Compound; Case; Theory; Shortest Mn-Ni distance [Å]; Shortest Mn-Al distance [Å]; Expansion normal to the boundary, relative to the clean one [Å]; Magnetic moment of the Mn solute [μB]
Mn substituting for Al at the Σ3 (112)[1-10] symmetric tilt grain boundary in CsCl-type NiAl; 1.24 solute atoms per nm²; r²SCAN; 2.49; 2.54; 0.00; 3.66